DFT results

* Ga₂BeNi₃ (space group P4/mmm, No. 123): r²SCAN net spin moment 0.00 Bohr magnetons per atom
* AlCsS₂ (space group I4̄2d, No. 122): PBE calculated density 3.19 g/cm3, ΔE vs. competing phases 100 meV/atom, cohesive energy of the solid 3.82 eV atom⁻¹